First-principles data

ICl2 (P1) / r2SCAN+rVV10 / average electron effective mass 1.10 mₑ
FeRh5Zn4 (P4/mmm) / DFT (r2SCAN) / site-projected magnetic moment of Fe 3.45 Bohr magnetons
NaTl3(SeO3)2 (P-3m1) / DFT (r2SCAN) / average volume per atom 19 A^3/atom
β-GaAlO3 / DFT (r2SCAN) / number of electrons in occupied 4s states per Ga atom 0.5 / barycentre of the filled part of the Ga 4s band referenced to the valence band edge Ev -5.91 eV / number of electrons in occupied 4p states per Ga atom 0.8 / barycentre of the filled part of the Ga 4p band referenced to the valence band edge Ev -3.74 eV / number of electrons in occupied 3p states per Al atom 0.7 / barycentre of the filled part of the Al 3p band referenced to the valence band edge Ev -3.78 eV
C16H12F4N2 (P21/c) / r2SCAN+rVV10 / number of electrons in occupied 2p states per F atom 5.3 / barycentre of the filled part of the F 2p band referenced to the valence band edge Ev -5.67 eV
RbCeHgSe3 (Cmcm) / r2SCAN+rVV10 / number of electrons in occupied 4p states per Rb atom 6.0 / barycentre of the filled part of the Rb 4p band referenced to the valence band edge Ev -11.66 eV / number of electrons in occupied 5d states per Ce atom 1.8 / number of electrons in occupied 4f states per Ce atom 1.3 / barycentre of the filled part of the Ce 4f band referenced to the valence band edge Ev -0.26 eV / number of electrons in occupied 5d states per Hg atom 9.9
Th(C2O4)2·2H2O (C2/c) / r2SCAN+rVV10 / dE_g/dP -58.0 meV/GPa / calculated band-gap deformation potential dE_g/d ln V 1.83 eV / calculated change in the smallest direct energy gap per unit volumetric strain 1.96 eV / K 31.5 GPa
ZrMn4Ge6 (Fmm2) / DFT (r2SCAN) / elastic constant C44 41.4 GPa / elastic constant C55 53.3 GPa / elastic constant C66 68.2 GPa
Zr4Mo2Ga3C3 (C2/c) / DFT (r2SCAN) / DOS at EF 0.32 per eV per atom
Na2MoS4 (P21/m) / r2SCAN+rVV10 / average volume per atom 24 A^3/atom
ZnSnAsP (I212121) / r2SCAN shifted to the HSE06 gap / RI at 589 nm (along a) 4.01 / nb(589 nm) 3.99 / refractive index at 589 nm for light polarized along c 3.94
double perovskite La2CoTiO6 / r2SCAN+U / dE_g/dP -14.2 meV/GPa / calculated band-gap deformation potential dE_g/d ln V 2.32 eV / calculated change in the smallest direct energy gap per unit volumetric strain 2.33 eV / logarithmic derivative of the magnetic moment with respect to volume 0.02 / K 164 GPa